DFT results

When Al,H-codoped polar orthorhombic Hf0.5Zr0.5O2 (Pca2₁) with Al on 6.25% of cation sites and H on 3.12% of anion sites (zero stress, single Hf15Zr15Al2O62H2 SQS, lowest-energy unconstrained switching path found, 32 f.u. reversed) is calculated with DFT (LDA) (remark: not checked against measurements), the activation barrier for ferroelectric switching is 39.0 meV per formula unit.
When the reaction Si-CH3 + H2S → Si-SH + CH4 of one molecule with one Si-CH3 bond in methyl-terminated OSG (SiCOH) with Me/Si = 1.0 (Si22C22O33H66 cell) (at a typical Si–C linkage of 1.85 Å, target Si bonded to 3 O and 1 C, leaving C to 3 H and 1 Si, with Si–C–X angles of 110°, 111° and 112°) is calculated with rev-vdW-DF2 on r2SCAN+rVV10 geometries (remark: barely checked against measurements; the glass is a bond-switching model; probably about 0.2 eV too low, to judge by coupled cluster on molecules), the TS energy (relative to the isolated molecule and bare glass) is 2.23 eV and the reaction barrier measured from the molecule's most stable state beside the bond is 2.62 eV.